Computed values

Compound; Case; Functional; Remark; Result
TaN(100) (cubic, clean, distorted); "surface Ta atom (bonded to 5 N, and to Cl of the adsorbate; 0.7 Å below the adsorbate-free surface's top heavy atom; one of 2 alike) beside intact adsorbed TiCl4, coverage 0.65 × 10¹⁴ cm⁻²"; PBEsol ΔSCF on r2SCAN+rVV10 geometries; "its lab check passed, but had no case like this; the thin slab distorts; the surface is metastable, as it has a lower form; the slab is probably too thin, so it may be 0.4 eV off"; Ta 4f7/2 CLS relative to the substrate component 0.02 eV
hydroxylated anatase TiO2(001) surface (4.7 terminal OH/nm²); "Ta atom (in C10H31N5Ta; bonded to 5 N, and to O of the surface) of reacted Ta(NMe2)5 (turned into C10H31N5Ta (with H from the slab, on O)), coverage 0.78 × 10¹⁴ cm⁻²"; PBEsol ΔSCF on r2SCAN+rVV10 geometries; "not checked against measurements; the real surface's full reconstruction is left out; other products may be lower; less sure for a transition metal in a compound"; Ta 4f7/2 CLS relative to Ta with 5 N neighbors in gaseous Ta(N(CH3)2)5 0.42 eV